Crystal  Symmetry  Case  Method  Remark  Result
HfAl₄C₄  P3̄m1  at a temperature of 300 K  DFT-r2SCAN  -  wavenumber below which vibrational modes carry 50% of the heat current 148 cm-1; wavenumber below which vibrational modes carry 90% of the heat current 376 cm-1
Na₃TaF₈  C2/c  holes  r2SCAN+SOC  The holes are so heavy that they may hop rather than move in bands, which the calculation assumes  thermoelectric power (TEP) at 300 K with doping of 1e+18 per cubic centimetre 787 uV/K; thermoelectric power (TEP) at 300 K with doping of 1e+19 per cubic centimetre 588 uV/K; thermoelectric power (TEP) at 300 K with doping of 1e+20 per cubic centimetre 390 uV/K; thermoelectric power (TEP) at 300 K with doping of 1e+21 per cubic centimetre 192 uV/K
Cu3TaTeSe2S  Cm  at 300 K  DFT-r2SCAN  -  percentage ratio of third-order to harmonic forces under classical thermal sampling 19; percentage share of four-phonon interactions in the scattering of heat-conducting phonons 8; coherences' conductivity κ_C as a percentage of total lattice thermal conductivity 1
Ag₂InBSe₄  I4̄  at a temperature of 300 K  DFT-r2SCAN  -  upper cut-off frequency enclosing 50% of the integrated spectral thermal conductivity κ(ω) for 100 nm grains 36 cm-1; upper cut-off frequency enclosing 90% of the integrated spectral thermal conductivity κ(ω) for 100 nm grains 118 cm-1
Zn₂PdO₄  Imma  at a temperature of 600 K  DFT-r2SCAN  -  wavenumber below which vibrational modes carry 50% of the heat current 59 cm-1; wavenumber below which vibrational modes carry 90% of the heat current 199 cm-1
Rb2CuCl3  Pnma  holes  HSE06+SOC  The holes are so heavy that they may hop rather than move in bands, which the calculation assumes  thermoelectric power (TEP) at 900 K with doping of 1e+18 per cubic centimetre 850 uV/K; thermoelectric power (TEP) at 900 K with doping of 1e+19 per cubic centimetre 652 uV/K; thermoelectric power (TEP) at 900 K with doping of 1e+20 per cubic centimetre 454 uV/K; thermoelectric power (TEP) at 900 K with doping of 1e+21 per cubic centimetre 256 uV/K
CaAl2SiO6  Cc  -  DFT-r2SCAN  -  Ca-projected ⟨ω_ph⟩ 230 cm-1; Al-projected ⟨ω_ph⟩ 447 cm-1; Si-projected ⟨ω_ph⟩ 589 cm-1; O-projected ⟨ω_ph⟩ 512 cm-1
La₂YB₁₀O₁₉  C2  -  DFT-PBEsol  signs depend on the cell's orientation  piezoelectric stress coefficient e34 0.14 C/m²; piezoelectric stress coefficient e36 -0.02 C/m²